Compound & Symmetry & Case & Functional & Remark & Result \\
\hline
tetragonal Ga2Co2Y & I4/mmm & point defect Lu(Y), substitution level 1/5 & DFT (r2SCAN) & - & density of states within about 0.4 eV of the Fermi level 0.593 states/eV per atom \\
Zr3S & P1 & neutral Ar interstitial, 32-atom cell & DFT (r2SCAN) & - & density of states within about 0.4 eV of the Fermi level 0.711 states/eV per atom \\
HfZrGa6 & P4/mmm & neutral Ga vacancy (next to 8 Ga, 2 Hf and 2 Zr), 32-atom cell & hybrid DFT (HSE06) & - & density of states within about 0.4 eV of the Fermi level 0.317 states/eV per atom \\
AuCu2SiS4 & I-42m & neutral Si vacancy, 32-atom cell & r2SCAN+SOC & doubtful: the average over energy may be far from the value at the Fermi level itself, and can even change the other way & density of states within about 0.4 eV of the Fermi level 0.588 states/eV per atom \\
Zr5C4N & Immm & neutral Zr vacancy (site 3 of 3), 30-atom cell & DFT (LDA) & - & density of states within about 0.4 eV of the Fermi level 0.234 states/eV per atom \\
hexagonal InPdSr & P-6m2 & neutral point defect V(Pd), supercell of 36 atoms & r2SCAN+SOC & - & density of states within about 0.4 eV of the Fermi level 0.614 states/eV per atom \\
monoclinic PtNb6B7 & C2/c & dopants far apart & BEEF-vdW & - & density of states within about 0.4 eV of the Fermi level 0.363 states/eV per atom \\
trigonal Co4Rh3Ru5 & P3m1 & - & DFT (LDA) & - & density of states within about 0.4 eV of the Fermi level 1.123 states/eV per atom; spin polarisation near the Fermi level -6.16 %; largest spin moment on one atom 1.613 μB \\